{"formula": "a-SiO2 between two TaN(001) contacts (4.0 extra O/nm²)", "case": "O atom (bonded to 1 Si at 1.66 Å and 1 Ta at 1.92 Å with an angle of 141°; 2.7 Å from the defect's centre; 2.2 Å into the amorphous SiO2 from the electrode's outer plane) at interstitial N (2.0 Å into the amorphous SiO2 from the electrode's outer plane) in a stack", "xc": "r2SCAN ΔSCF", "remark": "atoms' shifts narrowly missed their lab check; one small model of the interface; atoms move off their sites", "core-level O 1s binding-energy shift (relative to the same atom without the defect) [eV]": -1.86}
{"formula": "the reaction Hf(CH3)Cp2* → HfCp2* + CH3* on Si-terminated HfSi(210) (axes b < c < a)", "xc": "harmonic transition-state theory on rev-vdW-DF2", "remark": "this method missed its lab check on barriers", "log10 of the forward rate constant in s⁻¹ (200 °C)": 2.6, "log10 of the forward rate constant in s⁻¹ (300 °C)": 4.5, "log10 of the forward rate constant in s⁻¹ (400 °C)": 5.8, "log10 of the backward rate constant in s⁻¹ (300 °C, per site at unit coverages)": 11.4}
{"formula": "amorphous InGaZn4O7 with an amorphous Al2O3 overlayer", "case": "Ga atom (bonded to 4 O at 1.82 to 1.86 Å; 2.9 Å from the defect's centre; 0.5 Å into the amorphous InGaZn4O7 from the interface) at interstitial O (charge 0; 0.3 Å into the amorphous Al2O3 from the interface) in a stack", "xc": "hybrid DFT (HSE06)", "remark": "one small model of the interface", "intrinsic-atomic-orbital (IAO) charge of Ga (ground state) [e]": 1.10}
{"formula": "anatase TiO2", "sg": "I41/amd", "case": "Sc on Ti's site", "xc": "hybrid DFT (HSE06)", "remark": "this charge state isn't settled", "distance from the Sc atom to its nearest neighbour, O (charge +3) [Å]": 1.92, "displacement of the Sc atom from the lattice site (charge +3) [Å]": 0.17}
{"formula": "cubic Y2O3", "sg": "Ia-3", "case": "Al on Y's site next to Al on Y's site, charge -1, spin 1/2, on the Y site with 6 O at a mean 2.28 Å and the Y site with 6 O at a mean 2.28 Å, about C1 symmetry, nucleus: Al with 4 O at 1.81 to 1.89 Å, part of the defect, 6.27 Å from the atom with the most spin", "xc": "r2SCAN on HSE06 geometries", "quadrupole coupling eQVzz/h of ²⁷Al [MHz]": -5.87, "net spin on the atom (in its Voronoi cell) [electrons]": 0.000}
{"formula": "clean InN(0001)-(2×2) surface with In adatoms", "case": "reaction NH2N(CH3)2(g) → NH2* + N(CH3)2* (dissociative adsorption; NH2 goes to the In rest atom and N(CH3)2 to the In adatom) at an adatom and the nearest rest atom (bare In and bare In), in-plane supercell area 1.30 nm²", "xc": "r2SCAN+rVV10", "remark": "not checked against measurements; its electronic state is in doubt", "reaction energy (from the separated reactants to the product) [eV]": -2.85}
{"formula": "near-interface Al-O bond (regular, non-defective) in the Al2O3/GaN(0001) stack", "case": "1.1 Å into the amorphous Al2O3 from interface 2, the N face, (000-1), of GaN against Al2O3, total charge 0, reaction: Al-O + H2 → Al-H + H-O", "xc": "HISS", "remark": "one path at one site in one model; not checked against measurements", "energy of the initial state relative to the neutral site alone and H2 in the gas [eV]": 0.75, "energy of the transition state relative to the neutral site alone and H2 in the gas [eV]": 2.44, "energy of the final state relative to the neutral site alone and H2 in the gas [eV]": 2.04}
{"formula": "amorphous phase of In-Ga-Zn-O with 2:1:2 cation stoichiometry", "case": "In atom (bonded to 5 O; 3.74 Å from the defect) at an O vacancy with one H 2.3 Å away (charge -1; as H on metal; the missing O was bonded to 2 In and 1 Zn; the metals nearest to the vacant site are In at 1.6 Å, In at 1.8 Å, Zn at 2.3 Å, Zn at 2.8 Å and Zn at 3.3 Å)", "xc": "LAK on r2SCAN geometries", "remark": "such values missed their lab check, which had only other elements; a learned potential made the glass; metals trap two of the electrons, and in HSE06 such forms are almost never as stable as charge +1", "quadrupole coupling C_Q of ¹¹⁵In [MHz]": -317}